With r2SCAN+rVV10, we obtain for a surface O atom (bonded to 2 Ta, and to Hf of the adsorbate; 1.7 Å below the adsorbate-free surface's top heavy atom) beside the adsorbed product of the step O-Hf(NEtMe)3* + H2O → O-Hf(NEtMe)2(OH)* + HNEtMe (earlier: Hf(NEtMe)4 binds at O-H and loses NEtMe as HNEtMe) on amorphous Ta<sub>2</sub>O<sub>5</sub> with 4.7 OH groups/nm² (coverage 0.79 per nm²) (remark: one small patch, and a learned potential made the glass; the surface is metastable, as it has a lower form; the product may have lower forms) a shortest bond length O-Ta of 2.00 Å, a longest bond length O-Ta of 2.07 Å and a bond length O-Hf (to the adsorbate) of 2.16 Å.
Calculations on an O atom (bonded to 3 Ta of the surface; one of 3 alike) of reacted O3 (split into 3 × O (on Ta)) on bare Ta(110) surface (coverage 0.81 per nm²) with r2SCAN+rVV10 (remark: other products may be lower) yield a shortest bond length O-Ta (to the surface) of 2.01 Å, a longest bond length O-Ta (to the surface) of 2.06 Å and a height above the adsorbate-free surface's top heavy atom of 1.1 Å.